1. CuGa₈Sc₂ in P4/mmm, no. 123: r²SCAN bulk modulus 85 GPa
2. InIrO₄ in P2/c, no. 13, double counting: following, bands: r2scan, kelvin: 600, wavelength: 633: r2SCAN+DMFT at 600 K with no U on the anions, paramagnetic, from the conductivity under 0.5 eV plasma energy of the conductivity under 0.5 eV by DMFT 3.05 eV